Calculated properties

Crystal & Space group & Functional & Result & experiment \\
\hline
Dy$_6$H$_8$S$_5$ & R$\bar{3}$m & r2SCAN+rVV10 & theoretical density 7.31 g/cm³; formation energy with respect to competing phases 9 meV atom⁻¹ & - \\
BeZnSn$_2$As$_4$ & I$\bar{4}$ & r2SCAN & theoretical density 5.35 g/cm³; formation energy with respect to competing phases 5 meV atom⁻¹; E$_{coh}$ 3.16 eV atom⁻¹ & - \\
Na$_3$Zr$_4$Se$_7$ & R3 & r2SCAN & theoretical density 5.42 g/cm³; formation energy with respect to competing phases 112 meV atom⁻¹; E$_{coh}$ 4.56 eV atom⁻¹; N(E$_F$) 0.47 per eV per atom & - \\
ThMgNi$_4$ & F$\bar{4}$3m & r2SCAN & theoretical density 9.33 g/cm³; formation energy with respect to competing phases -27 meV atom⁻¹; E$_{coh}$ 4.73 eV atom⁻¹; N(E$_F$) 0.36 per eV per atom & - \\
Sc$_2$Fe$_3$Ga$_4$ & Fmmm & r2SCAN & theoretical density 6.45 g/cm³; formation energy with respect to competing phases 60 meV atom⁻¹; E$_{coh}$ 4.08 eV atom⁻¹; N(E$_F$) 0.52 per eV per atom & - \\
Ca$_2$Ge$_3$O$_8$ & R$\bar{3}$m & r2SCAN & theoretical density 4.66 g/cm³; formation energy with respect to competing phases 68 meV atom⁻¹; E$_{coh}$ 5.28 eV atom⁻¹ & - \\
Sc$_2$TiS$_5$ & C2 & r2SCAN & theoretical density 2.86 g/cm³ & - \\
KIn2O3 & I4/mmm & r2SCAN & theoretical density 4.96 g/cm³; formation energy with respect to competing phases 95 meV atom⁻¹; E$_{coh}$ 3.99 eV atom⁻¹ & - \\
NiIr2O6 & P42/mnm & r2SCAN & theoretical density 9.70 g/cm³; formation energy with respect to competing phases -29 meV atom⁻¹; E$_{coh}$ 4.96 eV atom⁻¹; N(E$_F$) 0.49 per eV per atom & - \\
Pt$_2$Au$_4$Ge & I4/mmm & r2SCAN & theoretical density 17.89 g/cm³; formation energy with respect to competing phases 129 meV atom⁻¹; E$_{coh}$ 4.16 eV atom⁻¹; N(E$_F$) 0.39 per eV per atom & - \\
HgWS$_2$ & P$\bar{3}$m1 & r2SCAN+rVV10 & theoretical density 9.27 g/cm³; formation energy with respect to competing phases 21 meV atom⁻¹; E$_{coh}$ 4.49 eV atom⁻¹ & - \\
Ba4Pb3Ti4Nb4O24 & P-3m1 & r2SCAN & theoretical density 6.66 g/cm³; formation energy with respect to competing phases 67 meV atom⁻¹; E$_{coh}$ 6.20 eV atom⁻¹; N(E$_F$) 0.23 per eV per atom & - \\
Rb3Ba4AgHf4Nb4O24 & P-43m & r2SCAN & theoretical density 7.16 g/cm³; formation energy with respect to competing phases 20 meV atom⁻¹; E$_{coh}$ 6.42 eV atom⁻¹ & - \\
RuAs & P6$_3$/mmc & r2SCAN & theoretical density 9.22 g/cm³; formation energy with respect to competing phases 178 meV atom⁻¹; E$_{coh}$ 4.74 eV atom⁻¹; N(E$_F$) 0.63 per eV per atom & - \\
Nb3Mo2TcAl2 & C2 & r2SCAN & theoretical density 8.08 g/cm³; formation energy with respect to competing phases 11 meV atom⁻¹; E$_{coh}$ 5.84 eV atom⁻¹; N(E$_F$) 0.73 per eV per atom & - \\
Cu$_2$SeS & P$\bar{4}$m2 & r2SCAN+rVV10 & theoretical density 5.38 g/cm³; formation energy with respect to competing phases 18 meV atom⁻¹; E$_{coh}$ 3.74 eV atom⁻¹; N(E$_F$) 0.80 per eV per atom & - \\
Al6Sb4Te3 & Imm2 & r2SCAN+rVV10 & theoretical density 4.33 g/cm³; formation energy with respect to competing phases 6 meV atom⁻¹; E$_{coh}$ 3.51 eV atom⁻¹ & - \\
Al$_3$Te$_5$ & Pmma & r2SCAN & theoretical density 4.50 g/cm³; formation energy with respect to competing phases 18 meV atom⁻¹; E$_{coh}$ 3.28 eV atom⁻¹ & - \\
LiGe & P2/m & r2SCAN & theoretical density 4.24 g/cm³; formation energy with respect to competing phases 51 meV atom⁻¹; E$_{coh}$ 2.98 eV atom⁻¹; N(E$_F$) 0.23 per eV per atom & LiGe (I41/a): density 3.75 g/cm³ \\
Y8P3S4 & C2/m & r2SCAN & theoretical density 4.49 g/cm³; formation energy with respect to competing phases 16 meV atom⁻¹; E$_{coh}$ 5.67 eV atom⁻¹; N(E$_F$) 0.36 per eV per atom & - \\
HfTa$_2$Nb$_5$ & R3m & r2SCAN & theoretical density 11.29 g/cm³; formation energy with respect to competing phases 29 meV atom⁻¹; E$_{coh}$ 6.78 eV atom⁻¹; N(E$_F$) 1.27 per eV per atom & - \\
Bi$_{13}$As$_2$ & P$\bar{3}$m1 & r2SCAN+rVV10 & theoretical density 9.69 g/cm³; formation energy with respect to competing phases 79 meV atom⁻¹; E$_{coh}$ 2.55 eV atom⁻¹; N(E$_F$) 0.50 per eV per atom & - \\
ZrSi$_2$ & Cmcm & r2SCAN & theoretical density 4.87 g/cm³; formation energy with respect to competing phases -2 meV atom⁻¹; E$_{coh}$ 5.66 eV atom⁻¹; N(E$_F$) 0.21 per eV per atom & density 4.88 g/cm³ (orthorhombic, theoretical density) \\
BePdSe$_2$ & P$\bar{4}$m2 & r2SCAN & theoretical density 5.82 g/cm³; formation energy with respect to competing phases 29 meV atom⁻¹; E$_{coh}$ 3.87 eV atom⁻¹ & - \\